Computed values

Calculations on interstitial rhenium within the layer of free-standing single-layer 2H-WSe2 with dielectric-dependent range-separated hybrid r²SCAN (remark: its charges may be different centres; a charge is only barely stable) yield a favoured charge state q for E_F in the middle of the gap of 0.00 e, a most positive stable charge state of 2 e and a minimum stable charge state of -1 e. With rev-vdW-DF2, we obtain for CH2 on Te's site in free-standing monolayer 2H-MoTe2 a favoured charge state q for E_F in the middle of the gap of 0.00 e.